First-principles data

BaSr3N2H2 in Cm; DFT-r2SCAN; hole mass (at 10° from c): 7.2 m_e; hole mass (along b): 7.4 m_e; hole mass (at 10° from the normal to the bc plane): 11 m_e
Y6Te2S in C2/m; r2SCAN+rVV10; states at the Fermi level: 0.75 per eV per atom
Cs₂Li₂VTe₄ in C222; r2SCAN+rVV10; field gradient Vzz (Cs): -4.03 ×10²¹ V/m²; field gradient's asymmetry (Cs): 0.75; quadrupole coupling size (Cs): 0.335 MHz; highest NQR line (Cs): 0.067 MHz; field gradient Vzz (V): 5.74 ×10²¹ V/m²; field gradient's asymmetry (V): 0.11
Sr5Ga2Ge in I4/mcm; DFT-r2SCAN; net magnetic moment: 0.2 μB per atom